Formula	System	Functional	Remark	¹⁷O quadrupolar coupling constant C_Q [MHz]
InGaZnO4 (amorphous, low density, 5.24 g/cm³)	O atom (bonded to 3 In and 1 Ga; 3.31 Å from the defect) at interstitial H (charge +1; as a hydroxyl; nearest metals In at 2.4 Å, In at 2.6 Å, Ga at 2.9 Å, Ga at 3.0 Å and Zn at 3.2 Å)	LAK on r2SCAN geometries	such values missed their lab check; a learned potential made the glass; the sign means little, as η is near 1	2.59